* rutile tin dioxide [P4_2/mnm]: MS2 directional harmonic mean hole mass ⟨1/mh*⟩⁻¹ 1.434 m₀
* Zn2STe [P3m1], external pressure of 1 GPa: DFT (LDA) directional harmonic mean hole mass ⟨1/mh*⟩⁻¹ 0.254 m₀